At the HSE06 on r²SCAN geometries level, an O atom (bonded to 1 In, 2 Ga and 1 Zn; 3.58 Å from the defect) at an O vacancy (charge 0; the missing O was bonded to 2 Ga and 1 Zn; nearest metals Zn at 1.4 Å, Ga at 1.6 Å, Ga at 2.6 Å, Ga at 3.2 Å and Zn at 3.5 Å) in InGaZnO4 (amorphous, quench rate = 3 K/ps) (remark: such values missed their lab check; a learned potential made the glass) shows a ¹⁷O C_Q of 3.86 MHz.